According to DFT (r2SCAN), the InCo2Zr2(100) surface in P4/mbm has an E_vac − EF of 3.67 eV.

At the r²SCAN+U level, VYLiO4 in Pbcm shows a magnetic moment per atom of 0.00 μB per atom.

According to DFT (r2SCAN), ZrSr2Se4 in Cm has a formation energy per atom of -1.97 eV/atom.

At the DFT (r2SCAN) level, zinc-blende LiI in F-43m shows a magnetic moment per atom of 0.00 μB per atom.

At the AFQMC on the volume (with the RPA's size correction) level, Be3Zn3P4 in Pmm2 shows a V_AFQMC of 15.95 Å³/atom, a relative AFQMC correction to the equilibrium volume of 0.8 % and an auxiliary-field QMC bulk modulus B of 83 GPa.

At the r²SCAN+rVV10 level, NbCoAs2 in P63/mmc shows a formation energy per atom of -0.50 eV/atom.

At the DFT (r2SCAN) level, InFeRh2 in P4/mmm shows a bulk elastic modulus of 192 GPa.

At the r²SCAN+rVV10 level, HgCuO2 in Imma shows a theoretical density of 8.63 g/cc and an atomization energy per atom of 3.23 eV/atom.

At the DFT (r2SCAN) level, CuGaAl2O5 in P21/m shows a formation energy per atom of -2.49 eV/atom.

At the r²SCAN+rVV10 level, PtSeO3 in P21/m shows a magnetic moment per atom of 0.00 μB per atom.

At the DFT (r2SCAN) level, RuGa2O5 in C2/c shows a theoretical density of 6.49 g/cc, an energy relative to competing phases of 71 meV per atom and an atomization energy per atom of 4.95 eV/atom.

According to DFT (r2SCAN), AuCa4Sb3 in Fdd2 has a volume per atom of 32.6 Å³/atom.

At the DFT (r2SCAN) level, Fe10Ni7O24 in P3m1 shows a formation energy per atom of -1.44 eV/atom.

At the DFT (r2SCAN) level, Ga2Ge7 in P-3m1 shows a volume per atom of 22.9 Å³/atom.

At the DFT (r2SCAN) level, La7B in P63/mmc shows a formation energy per atom of 0.05 eV/atom.

At the DFT (r2SCAN) level, VGa2CuN4 in P-3m1 shows a volume per atom of 11.1 Å³/atom.

At the DFT (r2SCAN) level, Ga2SiO5 in Pnma shows a theoretical smallest direct band-gap energy Eg,dir of 4.31 eV.

According to DFT (r2SCAN), AlBe20Fe20Si19 in P4 has an elastic shear modulus of 170 GPa and a Young's modulus of 403 GPa.

At the r²SCAN+U level, Mo4MgO8 in C2 shows a magnetic moment per atom of 0.00 μB per atom.

According to DFT (r2SCAN), SnAlFe2 in P6mm has a maximum atomic magnetic moment μ_max of 2.37 Bohr magnetons, a Js of 0.00 T, a spin polarization ratio at the Fermi energy (absolute value) of 0.00 % and a min(E_non-FM) − EFM of -14 meV per magnetic atom.

According to DFT (PBEsol), the PtCa5Si2(110) surface in I4/mcm has a γ_surf of 0.74 J/m2.

According to DFT (r2SCAN), TlAuO2 in Cmcm has a volume per atom of 19.1 Å³/atom.

According to DFT (r2SCAN), the (101) surface of Y2VMnC3 in C2/m has a γ_surf of 1.60 J/m2.

At the DFT (r2SCAN) level, TiSc2Si in P42/n shows a theoretical density of 3.46 g/cc, an energy relative to competing phases of 90 meV per atom, an atomization energy per atom of 4.82 eV/atom and an electronic DOS g(EF) of 0.57 per eV per atom.

At the DFT (r2SCAN) level, B3NO6 in P1 shows a formation energy per atom of -1.88 eV/atom.

According to DFT (r2SCAN), TiMn3N3 in P4/nmm has a theoretical density of 5.90 g/cc, an energy relative to competing phases of 55 meV per atom, an atomization energy per atom of 5.02 eV/atom and an electronic DOS g(EF) of 0.42 per eV per atom.

According to DFT (r2SCAN), BiGdO3 in R-3 has an elastic shear modulus of 36 GPa and a Young's modulus of 94 GPa.

At the r²SCAN+rVV10 level, SnN2O6 in P21 shows a theoretical density of 3.49 g/cc, an energy relative to competing phases of 62 meV per atom and an atomization energy per atom of 4.09 eV/atom.

At the DFT (r2SCAN) level, Th4CeLa2O13 in P1 shows a theoretical electronic band gap of 2.51 eV.

At the DFT (r2SCAN) level, Sr8ScAl3Ru4O24 in Pm-3m shows a maximum atomic magnetic moment μ_max of 1.50 Bohr magnetons, a Js of 0.00 T and a min(E_non-FM) − EFM of -82 meV per magnetic atom.

According to DFT (r2SCAN), GaSiBO5 in C2/c has a volume per atom of 11.6 Å³/atom.

At the DD-r²SCANH with spin-orbit coupling level, MoZnBa2O6 in R-3m shows an excess of the smallest direct bandgap over the fundamental bandgap at the DD-r2SCANH level of 0.04 eV.